Task: estimate the HSE06 result for R-niobia.
Answer: calculated smallest direct gap 4.547 eV
When Nb2O5 (orthorhombic, Pbam) is measured, the band gap is 3.5 eV.

Q: What does DD-RSH-CAM give for InGaAl2N4 in I-42m?
A: The calculated widest gap near the Fermi level is 3.720 eV and the calculated gap between filled and empty levels is 3.720 eV.

Q: What does r2SCAN give for RhAl3 in Cmcm?
A: The volume is 15.2 Å³ per atom.

Task: estimate the MS0 result for Mn substituting for Hf (10-fold site) in Hf3Te2 in I4/mmm (1 in 15).
Answer: density of states within about 0.4 eV of the Fermi level 0.580 states/eV per atom, spin polarisation near the Fermi level -5.17 %, net spin moment of the cell 2.667 μB and largest spin moment on one atom 3.640 μB